DFT results

At the PBEsol ΔSCF on HSE06 geometries level, a Si atom (bonded to 4 O at 1.60 to 1.68 Å; 2.6 Å into the amorphous SiO2 from the SiO2/Hf0.5Zr0.5O2 interface nearest the channel's lower face) in a stack of Hf0.5Zr0.5O2/SiO2 gate stack on Si(001) (remark: atoms' shifts narrowly missed their lab check; one small model of the interface; the frozen core made Si's shifts 12% too large in test molecules; includes this model's interface dipole) shows a Si 2p BE shift (reference: mean Si⁰ peak position inside the Si layer) of 4.26 eV, a ΔE_B(Si 2p, initial state) relative to the Si interior mean of 2.28 eV and a screening contribution to the Si 2p binding energy shift relative to the average in the interior of the Si layer of 1.98 eV.
At the transition-state theory on optB88-vdW//r²SCAN+rVV10 (no better than guessing on published processes) level, the initial uptake of bis(ethylcyclopentadienyl)ruthenium after the inhibitor C6H6 (100 Pa; a full layer wherever it stays) on bare Ru(0001) versus amorphous Si3N4 with 4.3 NH2 and 4.3 NH per nm² (precursor at 10 Pa) (remark: r2SCAN+rVV10 missed its lab check on sticking probabilities; first steps on ideal surfaces, not a film's selectivity; one patch of a glass that a learned potential made; the slab has a lower form; this approach missed its lab check on selectivity; uptake on Ru(0001) is rough; uptake on Si3N4 is rough) shows an orders of magnitude by which uptake on Ru(0001) is faster than on Si3N4 at 150 °C of 9.5.
According to PBEsol ΔSCF on r²SCAN geometries, Cd on Al's site in wurtzite AlN (P63mc) (charge -1, atom: N with 3 Al at 1.83 to 1.84 Å and 1 Cd at 2.17 Å, 2.2 Å from the defect) (remark: such values missed their lab check) has a ΔE_B(N 1s) relative to the perfect crystal of -1.10 eV.
According to r²SCAN+rVV10, non-polar orthorhombic (Pbcn) HfO2 with uncompensated vacancies on 6.25% of the O sites (stress-free, Hf32O60 cell) (remark: not checked against measurements) has a relative energy with respect to the ferroelectric Pca2_1 phase of 102.5 meV per formula unit.
According to PBE0-D3(BJ), the gas-phase reaction BBr3(OH2) → BBr3 + H2O has a d_reactant(B-O), leaving ligand of 1.629 angstrom, a sum of Wiberg-Mayer bond orders to the leaving ligand of 0.59, a relaxed force constant (1/compliance constant) of the scissile bond of 119 N/m, a Q_Bader(L), L = leaving ligand, reactant geometry of 0.03 e and an unrelaxed electronic dissociation energy of 115 kJ/mol.
At the RPBE level, Pd_4 cluster on the bare TiN(111) surface with Ti as the outermost layer (minimum-energy configuration found, non-reacted with the surface) (remark: the same calculation in r2SCAN+rVV10 missed its lab check; a larger cell may hold a lower, longer shape; the slab's magnetism may be an artefact; this method wrongly makes the bulk metal magnetic) shows a formation energy per atom relative to the bulk metal of -1.00 eV.
At the HSE06 on r²SCAN+rVV10 geometries level, GaN (wurtzite), La content 8.33% of cation sites ((0001) film under 0% biaxial strain, one quasirandom Ga44La4N48 supercell, lowest of the unconstrained polarization-reversal paths found, 48 f.u. reversed) shows a calculated energy band gap (at the transition state) of 2.71 eV.
At the r2SCAN level, AlN (wurtzite), B content 4.17% of cation sites (0 GPa, Al46B2N48 quasirandom supercell, single configuration) (remark: not checked against measurements) shows an a of 3.086 angstrom and a cell length c of 4.946 angstrom.
According to r2SCAN, an In atom (neighbours O at 2.11, 2.11, 2.11 and 2.17 Å; nearest metal Zn at 3.07 Å; 2.05 Å from the defect) with the most spin in its sphere at an O vacancy (charge +1; the missing O was bonded to 1 In, 1 Ga and 2 Zn; nearest metals Zn at 1.8 Å, In at 2.0 Å, Zn at 2.3 Å, Ga at 2.5 Å and Zn at 3.2 Å) in amorphous multicomponent oxide with In, Ga and Zn cations in a mole ratio of 1:1:2 (remark: not checked against measurements; a learned potential made the glass; it may ionize in a larger cell; this method's Ga and In couplings were 30 to 70% too small in two measured radicals; the isotropic part lacks core polarization; this form is never the stable one in HSE06) has a ¹¹⁵In Fermi contact hyperfine coupling of 2302 MHz, a principal hyperfine parameter A_ii of ¹¹⁵In (smallest in magnitude) of 2250 MHz, a middle eigenvalue of the In-115 hyperfine matrix (ordered by magnitude) of 2255 MHz and a ¹¹⁵In hyperfine coupling tensor principal component (largest in magnitude) of 2400 MHz.
At the LAK + Boltzmann transport with a constant mean free path level, orthorhombic TiNiSi (Pnma) (r2SCAN-relaxed structure, b < a < c) (remark: the same calculation in r2SCAN missed its lab check) shows an apparent carrier density 1/(e·abs(⟨R_H⟩)) at 295 K of 0.349 ×10²² cm⁻³ and a μ_Hall/ℓ (T = 295 K, MFP ℓ in nm) of 1.59 cm2/V·s.
At the r2SCAN level, substitutional Ru on the Al sublattice at the Σ7 (321)/[-111] STGB in CsCl-type RuAl (one antisite atom per 1.00 nm², at an Al site 2.8 Å from the boundary plane) (remark: not checked against measurements) shows a bulk-to-segregation-site energy difference for the solute, substitutional in bulk RuAl as reference (negative = exothermic segregation) of 0.00 eV.
According to r2SCAN, interstitial O in amorphous In-Ga-Zn oxide (In:Ga:Zn = 3:1:1) (at a site where it rests at charge 0 as a peroxide ion, with O bonded to In at 2.26 Å, In at 2.29 Å, In at 2.31 Å, and O bonded to In at 2.27 Å, In at 2.28 Å) (remark: a learned potential made the glass; not checked against measurements, and a related check on crystals missed; a single hole may be bound too weakly; one site in one model) has an effective correlation energy U_eff of -0.16 eV.
At the CCSD(T)//ωB97X-D3(BJ) level, the gas-phase dissociation InMeBr2 → InMeBr + Br (remark: not checked against measurements) shows a ΔE_diss(0 K) of 3.42 eV.
According to r²SCAN on HSE06 geometries, interstitial Hf in monoclinic HfO2 (P21/c) (charge -1, spin 1/2, about C1 symmetry, nucleus: Hf with 6 O at 2.11 to 2.50 Å and 3 Hf at 2.61 to 2.84 Å, part of the defect and with the most spin) (remark: hardly checked against measurements for such a metal; the orbital term is left out, and may be large; the isotropic part lacks core polarization) has an isotropic component of the ¹⁷⁷Hf hyperfine tensor of 146 MHz and an axial part (A∥ − A_iso)/2 of the ¹⁷⁷Hf hyperfine tensor of 27.3 MHz.
According to r²SCAN+rVV10, Ru(EtCp)2 adsorbed on bare Si0.5Ge0.5(100), with buckled dimers (p(2×2)) (molecularly adsorbed at 0.82 per nm²) (remark: partly dissociated, with a bond stretched by over 18%; one random arrangement of the alloy) has an E_def(surface) of 0.91 eV, an adsorbate contribution to the deformation energy of 2.50 eV, an interaction energy of the strained adsorbate and surface in the distortion/interaction analysis of -4.69 eV and an E_ads,nl (nonlocal dispersion part of the adsorption energy) of -0.77 eV.
At the B2GP-PLYP-D3(BJ)//ωB97X-D3(BJ) level, the gas-phase dissociative ionization e⁻ + CrMe2 → CrMe⁺ + CH3 + 2 e⁻ (remark: not checked against measurements) shows a thermochemical onset at 0 K of 9.15 eV.
According to r²SCAN+rVV10, an unsupported 6-cation-layer (111) slab cleaved from ferroelectric o-Hf0.5Zr0.5O2 (Pca21) (polar c axis, layer-by-layer Hf/Zr ordering, no adsorbates) (remark: not checked against measurements) has an average bond length of 2-fold coordinated O at the negative polar surface of 1.99 angstrom, a mean Bader charge on O atoms coordinated to 2 cations on the negatively poled surface of -1.25 e, an average bond length of 3-fold coordinated O at the negative polar surface of 2.14 angstrom, a mean Bader charge on O atoms coordinated to 3 cations on the negatively poled surface of -1.34 e, an average bond length of 4-fold coordinated O at the negative polar surface of 2.20 angstrom and a mean Bader charge on O atoms coordinated to 4 cations on the negatively poled surface of -1.33 e.
According to DD-PBE0 on HSE06 geometries, Mo on Si's site in diamond cubic Si (Fd-3m) (charge -1, spin 1/2, about D2d symmetry, nucleus: Si with 4 Si at 2.35 to 2.36 Å, 7.71 Å from the atom with the most spin, mean of 4 alike) (remark: the isotropic part lacks core polarization) has an isotropic hyperfine interaction with the ²⁹Si nucleus of -2.23 MHz and an anisotropic ²⁹Si hyperfine constant b (A∥ = a + 2b) of -0.14 MHz.
According to optB88-vdW//rev-vdW-DF2, the reaction CH3* + O* → CH2* + OH* on W(110) (remark: not checked against measurements) has a ΔE_rxn (species adsorbed separately) of 0.88 eV.
According to B2GP-PLYP-D3(BJ)//ωB97X-D3(BJ), the gas-phase dissociative electron attachment e⁻ + GeH(SiH3) → Ge(SiH3) + H⁻ (remark: not checked against measurements) has a thermochemical onset at 0 K of 2.30 eV.
According to harmonic transition-state theory on r²SCAN+rVV10//rev-vdW-DF2, the TiBr4* + AlCl2* ⟶ AlBrCl2* + TiBr3* step at the Al-terminated γ-TiAl (110) slab (remark: the same calculation in rev-vdW-DF2 missed its lab check on barriers; the energy of spin polarization is rev-vdW-DF2's; the slab's lower magnetic state isn't used) has a log10 k_b (s⁻¹ per site, unit coverages) at 300 °C of 10.6.
According to r²SCAN-D4/SMD//B3LYP-D4, the aqueous cleavage of the Si-H bond of Si(OSiH3)2(SiH3)-H (a cluster model of silicon's native oxide) by F⁻ (3 additional explicit H₂O, etchant at 1 mol L⁻¹, associative reaction path) (remark: this method missed its lab check; the change with temperature is unreliable) has a log10 of the Eyring rate constant per bond (s⁻¹) at 80 °C and 1 M etchant of 3.4.
According to PBE0-D3(BJ)//ωB97X-D3(BJ), the gas-phase oxidative addition Ru(chd)(CO)2 + H2 → RuH2(chd)(CO)2 (chd: 1,3-cyclohexadiene) (remark: the same calculation in ωB97M-V missed its lab check on transition metals' reaction enthalpies; a species has a lower, rearranged form; the path may end in a higher isomer of the product) has a 298 K reaction enthalpy of -51.7 kJ/mol.
According to transition-state theory on optB88-vdW//r²SCAN+rVV10, the reaction C3H9Si* + H2 → C3H10Si + H* at a full inhibitor layer of hexamethyldisilazane (bound by SiMe3(NHSiMe3) + H* → SiC3H9* + SiC3H11N; 2.8 per nm²) on amorphous SiO2 with 4.1 OH/nm² (1.45 nm² supercell, gas pressure 10 Pa) (remark: r2SCAN+rVV10 missed its lab check on layers' densities and losses; one patch of a glass that a learned potential made; the slab has a lower form) has an Arrhenius parameter E_a for the rate constant from the adsorbed state at 250 °C of 2.46 eV, a log10 of the rate constant from the adsorbed state in s⁻¹ at 250 °C of -14.5, a log10(k_rev/s⁻¹) at 250 °C of -3.0, a log10 of the rate coefficient for desorption of the gaseous product in s⁻¹ at 250 °C of 11.6 and a log10 of the fraction of impinging molecules that react at 250 °C of -26.1.